Within rev-vdW-DF2, AlH₂(N(CH₃)₂)* → AlH₂* + N(CH₃)₂* on Al/Co-terminated CoAl(110) is found to have a length of the breaking Al-N bond in the transition state of 2.40 Å, a magnitude of the imaginary frequency at the transition state in the rigid-slab approximation of 151 cm-1, a net QTAIM charge on the adsorbate in the transition state of 0.03 e and a ZPVE correction to the forward barrier height of -0.01 eV.